Simulation summary

r²SCAN+rVV10 run on AgGaSSe (010) (No. 9) finished: surface energy σ = 0.5 J/m^2